* Sc5Sn3 on SiGe(001): r2SCAN with HSE06 band edges (remark: this method failed its lab check) n-type barrier height 0.29 eV, p-type barrier height 0.75 eV
* film of hexagonal Hf5Si3(10-10) on tetragonal ZrSiS(001): r2SCAN+rVV10 interface separation energy 2.48 J m⁻², minimum atom–atom distance between film and substrate 2.43 Å, ΔΦ (Hf5Si3 relative to ZrSiS) -0.90 eV
* Pnnm PtGe2(010) on Fdd2 Ba3P4(010): r2SCAN+rVV10 minimum atom–atom distance between film and substrate 2.32 Å, interface dipole potential 1.92 eV
* film of tetragonal Pt3Ge(112) on monoclinic La2Si2O7(011): r2SCAN+rVV10 (remark: this method failed a lab check: work of separation) interface separation energy 1.32 J m⁻²